Simulation summary

1. orthorhombic RuIrO4 [Cmmm], (100) plane strained biaxially by -2.25%: LAK density of electronic states g(E) within roughly 0.2 eV on either side of the Fermi level 0.421 states/eV per atom